First-principles data

tetragonal NbLaSr2O6 (I4/m) by r²SCAN+D3(BJ) → conduction-band effective mass 0.90 m_0